Simulation summary

the reaction RuCp2* → Ru(cyclo[CCHCHCHCH])(Cp)* + H* on Ru(0001) precovered with 1.3 (Cp) per nm², 1.59 nm² cell by harmonic transition-state theory on optB88-vdW//rev-vdW-DF2 (remark: the same calculation in rev-vdW-DF2 missed its lab check on clean surfaces' barriers; may be too fast, as any rise to the separated fragments isn't counted) -> log10 of the rate constant of the forward reaction in s⁻¹ at 200 °C 10.9, log10 of the rate constant of the forward reaction in s⁻¹ at 300 °C 11.3, log10 of the rate constant of the forward reaction in s⁻¹ at 400 °C 11.5
InGaZnO$_{4}$ (amorphous, quench rate = 270 K/ps), O atom (of a hydroxyl; neighbours Ga at 1.96 Å (which has 5 O), Ga at 1.99 Å (5 O); H at 0.982 Å; 0.98 Å from the defect) at interstitial H (charge -1; as a hydroxyl; nearest metals Ga at 2.6 Å, Zn at 2.6 Å, Ga at 2.7 Å, Zn at 2.7 Å and In at 3.0 Å) by r²SCAN ΔSCF (remark: a learned potential made the glass; it may ionize in a larger cell; metals trap two of the electrons, and in HSE06 such forms are almost never as stable as charge +1; includes a lasting rearrangement of the glass; without the cell's charged background, about 0.2 eV higher per unit of positive charge) -> O 1s core-level shift (CLS) from the mean O binding energy in the pristine film 0.93 eV
AlMe2(OiPr) adsorbed on dried amorphous SiO2, with strained, exposed Si and 1.4 free OH per nm², molecular adsorbate, areal density 0.69 nm⁻² by rev-vdW-DF2//r²SCAN+rVV10 (remark: the same calculation in r2SCAN+rVV10 missed its lab check; one small patch, and a learned potential made the glass; counts from the monomer, though the vapour can be largely dimers; the surface is metastable, as it has a lower form; at best metastable, as a reacted form is lower in r2SCAN+rVV10) -> E$_{ads}$ (negative for stable adsorption) -2.07 eV
zinc-blende GaAs [#216], tungsten on the gallium site (WGa) by DD-RSH-CAM -> emission linewidth at room temperature for hole capture by the 0 charge state 0.26 eV
diamond cubic Si, complex of gold at a substitutional site and an interstitial carbon atom (Au$_{Si}$–C$_{i}$), charge 0, spin 3/2, about Cs symmetry, nucleus: Si with 4 Si at 2.34 to 2.36 Å, 3.2 Å from the atom with the most spin, mean of 2 alike by HSE06 (remark: a state with opposed spins is lower; the ground state is unsure; the isotropic part lacks core polarization) -> ²⁹Si principal hyperfine coupling constant (smallest in magnitude) -10.2 MHz, intermediate-magnitude principal value of the ²⁹Si hyperfine tensor -10.5 MHz, ²⁹Si HF tensor principal value A$_{ii}$ (largest in magnitude) -14.7 MHz
Si vacancy near the interface of HfO2/SiO2 on Si0.75Ge0.25(001) strained to Si, 7.3 Å into the Si0.75Ge0.25 from interface 1, the upper (001) face of Si0.75Ge0.25 against SiO2, at a site bonded to 2 Ge + 2 Si by HSE06 (remark: one site in one model; one charge is only metastable; not converged with the cell's size; a charge may be bound only by the small cell; an unsure charge correction; this method missed its lab check; includes rebonding) -> ΔQ = (Σ m$_{i}$ ΔR_i²)^½ between charge states -2 and -4 9.9 amu^½ Å
hydroxylated monoclinic HfO2(-111), with 2.3 terminal OH and 2.3 bridging OH per nm², surface Hf atom (bonded to 7 O, and to Cl of the adsorbate; 2.0 Å below the adsorbate-free surface's top heavy atom) beside intact adsorbed Si2Cl6, coverage 0.76 per nm² by r²SCAN+rVV10 (remark: partly dissociated, with a bond stretched by over 18%; at best metastable, as a reacted form is lower) -> minimum Hf–O bond length 2.00 Å, longest Hf–O bond 2.33 Å, hafnium–chlorine bond distance to the adsorbate 2.61 Å
marcasite-type RuP$_{2}$ by rev-vdW-DF2 (remark: not checked against measurements) -> formation enthalpy at 298 K including harmonic vibrational contributions, with solid Ru and black phosphorus as reference states -0.628 eV per atom
bare 4H-SiC(11-20), surface C atom (bonded to 3 Si; level with the surface's top heavy atom; one of 8 alike) by r²SCAN on r²SCAN+rVV10 geometries -> Bader charge on C in the ground state -2.63 e, Q$_{Bader}$ of C (final state, incl. core-hole charge) -2.29 e
hydroxylated bixbyite In2O3(111), with 3.4 bridging OH per nm², after adsorbing 4.5 HCl per nm², removal of one surface atom as InCl3(g), 1.78 nm² cell by RPBE//r²SCAN+rVV10 (remark: not checked against measurements; a rebuilt layer, which a real surface needn't reach; an upper bound) -> removal energy at the easiest site found, with any ligands taken from the surface 0.77 eV
the reaction Ti(cyclo[CCHCHCHCHCH])* → Ti* + cyclo[CCHCHCHCHCH]* on Si-terminated C54-TiSi2(111) by RPBE//rev-vdW-DF2 (remark: this method puts whole depositions too far uphill) -> ΔE of reaction with adsorbates at infinite separation 0.85 eV
theta-TaN, diffusion of the Ge$_{Ta}$-V$_{Ta}$ complex, path: the lowest for long-range travel within one plane by PBEsol (remark: a rival form or path lies close; a doubtful electronic state; not checked against measurements) -> diffusion barrier at -1.5% volume change under isotropic (hydrostatic) strain 3.063 eV, diffusion barrier at +1.5% volume change under isotropic (hydrostatic) strain 2.834 eV, migration energy at -2% biaxial strain in the (001) plane 3.156 eV, migration energy at +2% biaxial strain in the (001) plane 2.659 eV, migration energy at -1% strain under uniaxial stress along [100], most favorable orientation 2.935 eV, migration energy at +1% strain under uniaxial stress along [100], most favorable orientation 2.878 eV